Sn2Mg6Ba in P4/mmm, neutral point defect Vac(Ba), 36-atom cell by rev-vdW-DF2 (remark: doubtful) => near-Fermi-level density of states (DOS, window half-width ≈ 0.4 eV) 0.390 states/eV per atom
Ta2TiSiC4 in P3m1, (11-20) surface, 6.5 Å film by r2SCAN+SOC => theoretical E_gap 0.00 eV
1T-TiS2 in P-3m1 by r2SCAN+D3(BJ) (remark: doubtful: the gap is so narrow that the bands may be crossed or inverted) => theoretical smallest direct gap 0.637 eV
ZrNbNiSi2 in C2/m, (100) surface, 8.7 Å film by optB88-vdW => electron work function 3.62 eV
Cu4Ni4Pd in I4/mmm, (001) slab, 7.1 Å film by HSEsol => theoretical E_gap 0.00 eV
BiTeO4 in P1, As substituting for Bi (site 3 of 3), 1 in 8 by PBEsol (remark: doubtful: the cell isn't fully relaxed) => substitutional energy 0.51 eV
GaIn2Te2Se in Imm2 by r2SCAN => near-Fermi-level density of states (DOS, window half-width ≈ 0.2 eV) 0.394 states/eV per atom
Ni7Co2 in P-31m, (11-20) slab, 4.2 Å film by r2SCAN => near-Fermi-level density of states (DOS, window half-width ≈ 0.2 eV) 1.050 states/eV per atom, spin polarization near the Fermi level -73.20 %, maximum local spin moment 2.062 μ_B